Calculations on a Zn atom (bonded to 5 O; to 6 O without the defect; 2.43 Å from the defect) at an O vacancy (charge +2; the missing O was bonded to 2 Ga and 1 Zn; nearest metals Zn at 2.4 Å, Ga at 2.5 Å, Ga at 2.8 Å, Ga at 2.9 Å and Zn at 3.3 Å) in amorphous Ga-Zn oxide (Ga:Zn = 2:1) with r2SCAN meta-GGA (remark: not checked against measurements; a learned potential made the glass; without the cell's charged background, about 0.2 eV higher per unit of positive charge; with the core hole its sign may differ) yield an initial-state zinc 1s core-electron binding energy minus its mean value in the film without defects of -0.09 eV and a Zn 1s binding energy shift in the initial-state approximation, relative to the same atom without the defect of 0.26 eV.